When KAs4O6(N3) (P6/mmm, #191) is calculated with r²SCAN+rVV10, the magnetic moment per atom is 0.00 μB/atom.